Simulation summary

Calculations on a (001)-oriented V8GaC4 surface (space group C2/m) (terminated by V over C) with r2SCAN yield a WF of 3.78 eV.